Computed values

compound & symmetry & theory & result \\
\hline
Mn4CoGaN2 & P-6m2 & DFT-r2SCAN & Mn 3d orbital occupancy per atom 5.5; normalized first moment of the occupied Mn 3d projected density of states about E$_{F}$ -3.12 eV; Co 3d orbital occupancy per atom 7.8; normalized first moment of the occupied Co 3d projected density of states about E$_{F}$ -2.11 eV; Ga 4s orbital occupancy per atom 1.2; normalized first moment of the occupied Ga 4s projected density of states about E$_{F}$ -6.88 eV \\
C$_{8}$H$_{8}$INO$_{4}$S & P$\bar{1}$, no. 2 & r2SCAN+rVV10 & electron effective mass m* 7.90 m₀ \\
Al1 Ni2 Sc6 & Immm, no. 71 & DFT-r2SCAN & optical reflectivity R at 450 nm 50 %; optical reflectivity R at 550 nm 53 %; optical reflectivity R at 633 nm 56 %; optical reflectivity R at 650 nm 56 % \\
Sr3ZrV2O9 & C2 & r2SCAN+U & Zr 4d orbital occupancy per atom 1.9; centre of gravity of the occupied Zr 4d states with respect to the top of the valence band -4.48 eV; V 3d orbital occupancy per atom 2.9; centre of gravity of the occupied V 3d states with respect to the top of the valence band -3.73 eV; O 2p orbital occupancy per atom 5.1; centre of gravity of the occupied O 2p states with respect to the top of the valence band -3.51 eV \\
As2 La1 Ni5 & Immm, no. 71 & DFT-r2SCAN & g(E$_{F}$) 0.77 per eV per atom \\
In1 Ni3 Y3 & Cmcm, no. 63 & DFT-r2SCAN & E$_{f}$ -0.44 eV per atom \\
Cs2TiSeS2 & Cmcm & r2SCAN+rVV10 & hole eff. mass (c direction) 0.33 m₀; b-axis hole mass m$_{h}$,b 2.5 m₀; m*$_{h}$,a 26 m₀ \\
MnVTe4 & P2/m & r2SCAN+rVV10 & C11 39.7 GPa; C12 23.8 GPa; C13 23.8 GPa; C22 77.6 GPa; C23 25.3 GPa; C33 80.6 GPa \\
Bi1 La1 Na2 O4 & P2/m, no. 10 & DFT-r2SCAN & hole effective mass at 6° from the c axis 0.56 m₀; b-axis hole mass m$_{h}$,b 2.2 m₀; effective hole mass along a direction tilted 6° from the normal to the b–c plane 5.3 m₀ \\
BaIr5Si3 & Cmcm & DFT-r2SCAN & ħω_p 2.50 eV; √⟨v_F²⟩ 2.64 ×10⁵ m/s; figure of merit ρ$_{0λ}$ 22.0 ×10⁻¹⁶ Ω m²; minimum plasma energy ħω_p 1.67 eV; highest plasma frequency ω$_{p}$ in any direction 3.27 eV; ρλ along the most favorable axis 13.4 ×10⁻¹⁶ Ω m² \\
As1 La4 Pd12 & Im$\bar{3}$m, no. 229 & DFT-r2SCAN & average QTAIM atomic volume of La 19.2 Å^3; average QTAIM atomic volume of Pd 18.8 Å^3; average QTAIM atomic volume of As 17.1 Å^3 \\
Bi1 In1 K2 S4 & P2/m, no. 10 & r2SCAN+rVV10 & E$_{f}$ -1.03 eV per atom \\
Ag1 Ca1 P1 & Pnma, no. 62 & DFT-r2SCAN & C44 50.1 GPa; C55 39.4 GPa; C66 43.7 GPa \\
CaIrSn & P4/nmm & DFT-r2SCAN & interband ε$_{2}$ at 0.5 eV 13; interband ε$_{2}$ at 0.75 eV 5.6; interband ε$_{2}$ at 1 eV 13; interband ε$_{2}$ at 1.25 eV 21; interband ε$_{2}$ at 1.5 eV 21; interband ε$_{2}$ at 2 eV 16 \\
H3 N1 Na1 O3 V1 & P6$_{3}$, no. 173 & DFT-HSE06 & theoretical direct band gap 5.52 eV; theoretical band gap with SOC 5.40 eV \\
cupric perrhenate (CuRe$_{2}$O$_{8}$) & P$\bar{1}$, no. 2 & r2SCAN+rVV10 & effective mass m$_{n}$* for electrons 5° away from the a axis 8.5 m₀; m$_{e}$* (17° from c*) 33 m₀ \\
F6 Mg1 Ni1 Zn1 & P$\bar{3}$1c, no. 163 & r2SCAN+U & theoretical VBM–CBM gap 5.33 eV \\
C10H8Cl2CuN2 & P-1 & DFT-HSE06 & max. abs. magnetic moment per Cu atom (within atomic spheres) 0.69 μ_B \\
Cs1 Cu1 S2 Se1 Zr1 & Cmcm, no. 63 & r2SCAN+rVV10 shifted to the HSE06 gap & real part of the refractive index for E ∥ a at 589 nm 3.05; refractive index for 589 nm light polarised parallel to the b-axis 2.63; refractive index at 589 nm for light polarized along c 3.59 \\
Ge1 La4 Se2 Te1 & P2/m, no. 10 & r2SCAN+rVV10 & Se 4p partial density of states at the Fermi level per eV per Se atom 0.054 \\
N2 Sn1 Ti3 & P6$_{3}$/mmc, no. 194 & DFT-r2SCAN & theoretical band gap with SOC 0.00 eV \\
dipotassium polonide (K$_{2}$Po) & Fm$\bar{3}$m, no. 225 & r2SCAN+rVV10 & hull distance 5 meV/atom; E$_{coh}$ per atom 2.49 eV per atom; mass density 3.34 g/cc; ΔE$_{f}$ with SOC -0.997 eV per atom \\
Hf1 Nb4 Sb4 & I4/m, no. 87 & DFT-r2SCAN & optical reflectivity R at 450 nm 46 %; optical reflectivity R at 550 nm 47 %; optical reflectivity R at 633 nm 51 %; optical reflectivity R at 650 nm 51 % \\
Al1 Cl6 V1 & C2/c, no. 15 & DFT-HSE06 & theoretical direct band gap 2.88 eV \\
Ag3 Br3 F1 & Cmcm, no. 63 & r2SCAN+rVV10 & unscreened Drude plasma frequency ħω_p 2.56 eV; minimum unscreened plasma energy over polarizations 0.41 eV; lowest plasmon energy 2.02 eV; photon-energy span of the clear window above the plasmon 2.02 eV; total solar absorptance of an opaque surface 68 %; visible transmittance T$_{vis}$ at a film thickness of 10 nm 93 % \\
Al1 Cu1 Hg2 Te4 & Pmn2$_{1}$, no. 31 & r2SCAN+rVV10 & electron effective mass m* 0.07 m₀ \\
Ag1 Fe1 Zn4 & P4/mmm, no. 123 & DFT-r2SCAN & volume magnetization μ$_{0M}$ 0.38 T; spin polarization ratio at the Fermi level -17 % \\
Ni1 Rh6 V1 & I4/mmm, no. 139 & DFT-r2SCAN & C11 411 GPa; C12 203 GPa; C13 204 GPa; C33 393 GPa; C44 173 GPa; C66 182 GPa \\
Mo1 Ru2 & P6$_{3}$/mmc, no. 194 & DFT-r2SCAN & Mo 4d partial density of states at the Fermi level per eV per Mo atom 1.05; Ru 4d partial density of states at the Fermi level per eV per Ru atom 1.06 \\
D019 Zr$_{3}$Al & - & DFT-r2SCAN & Zr 4d orbital occupancy per atom 3.1; normalized first moment of the occupied Zr 4d projected density of states about E$_{F}$ -1.36 eV; Al 3p orbital occupancy per atom 2.3; normalized first moment of the occupied Al 3p projected density of states about E$_{F}$ -2.16 eV \\
ordered Ba$_{1.5}$Sr$_{1.5}$Pd$_{2}$ & Amm2, no. 38 & DFT-r2SCAN & theoretical VBM–CBM gap 0.00 eV \\
O9 P3 Pd1 & P$\bar{1}$, no. 2 & DFT-r2SCAN & band-gap shift per unit pressure 4.9 meV/GPa; theoretical slope of E$_{g}$ versus the natural logarithm of volume -0.13 eV; d ln μ/d ln V of the magnetic moment μ 0.02; modulus of hydrostatic compression 25.9 GPa \\